AsFeMn in P4/nmm, +0.5% (001) biaxial strain by PBEsol => N(E) within ~0.4 eV of E_F 0.758 states/eV per atom, largest single-site spin moment (m_max) 2.994 Bohr magnetons, strain energy 0.604 meV per atom, average in-plane stress (σ_xx + σ_yy)/2 (tensile > 0) 1.229 GPa; vs measured: unstrained AsFeMn (P4/nmm): ordered moment 3.6 μB (for Mn, neutron diffraction)
SeTeW in Pm, -1% (001) biaxial strain by PBE => N(E) within ~0.4 eV of E_F 0.289 states/eV per atom
NbO₄W in Pmn2₁ by PBEsol => N(E) within ~0.4 eV of E_F 0.416 states/eV per atom
HfO₈TaW₂ in P2/m by PW91 => N(E) within ~0.4 eV of E_F 0.481 states/eV per atom
SSb₂ in Cmce, at a pressure of 2 GPa by PBEsol => N(E) within ~0.4 eV of E_F 0.460 states/eV per atom
AsGa₃N₂ in P3m1, at the lattice parameters of Ga₃N₂P by LDA (remark: doubtful) => N(E) within ~0.4 eV of E_F 0.113 states/eV per atom
NbRu4MoC6 in P-6m2, +1.5% uniaxial strain along [0001] by revTPSS => N(E) within ~0.4 eV of E_F 0.522 states/eV per atom
TaTi5C4Si2 in P-3m1 by LDA => N(E) within ~0.4 eV of E_F 0.306 states/eV per atom